First-principles data

At the DFT (r2SCAN) level, VPt3 (#221) (+1% uniaxial strain along [111]) (remark: without LO-TO splitting) shows a highest phonon wavenumber at q = 0 (without LO–TO splitting) of 187 cm-1.